First-principles data

crystal	symmetry	case	functional	formation energy [eV]
VMo3S6Se2	Cm, #8	neutral vanadium-on-Mo antisite (next to 6 S), 24-atom supercell, referenced to the pure elements	rVV10	-0.03